With DFT-HSE06, we obtain for the point defect Mn_B in cubic BN (charge +1, spin 1/2, about D2d symmetry, nucleus: B with 4 N at 1.56 Å, 5.12 Å from the atom with the most spin, mean of 4 alike) (remark: in a test radical the isotropic part was over 25% off the all-electron value) an isotropic ¹¹B hyperfine coupling constant of 0.42 MHz and an axial part b of the boron-11 hyperfine tensor (where A∥ = a + 2b) of 0.17 MHz.

Calculations on the breaking of the Si-N bond of Si(SiH3)2(NH2)-NHSiH3 by OH⁻ in water (silicon-rich nitride cluster model) (plus 3 explicit H2O, etchant conc. 1 M, proceeding associatively) with PBE0-D3(BJ)/SMD//B3LYP-D4 (remark: this method missed its lab check; the change with temperature is unreliable; ωB97M-V's Si-N barriers are far below those from measured etch rates) yield a per-bond log10 TST rate (rate in s⁻¹) for 1 M etchant at T = 80 °C of 2.2.